When a surface Co atom (bonded to 9 Co, and to Cl of the adsorbate; level with the adsorbate-free surface's top heavy atom; one of 3 alike) beside the adsorbed product of the step SiCl4 → SiCl3* + Cl* on bare Co(0001) slab (coverage 1.19 per nm²) is calculated with r2SCAN ΔSCF on r2SCAN+rVV10 geometries (remark: its lab check passed, but had no case like this; its calibration, in a metal, may not carry over; the product may have lower forms; about the mean of a spin-split line), the Co 2p3/2 core-level binding energy relative to EF (calibrated against one experimental peak) is 778.23 eV.
We ran PBEsol ΔSCF on r2SCAN+rVV10 geometries on a Co atom (in C12H10Co2O6; bonded to 4 C and Co, and to O of the surface) of reacted dicobalt hexacarbonyl tert-butylacetylene (rearranged) on clean monoclinic ZrO₂(-111) slab (coverage 0.75 per nm²) (remark: its lab check passed, but had no case like this; its calibration, in a metal, may not carry over; other products may be lower; less sure for a transition metal in a compound) and found that its Co 2p3/2 core ionization energy (relative to the vacuum level of the surface with no adsorbate, calibrated using one experimental peak) is 786.38 eV.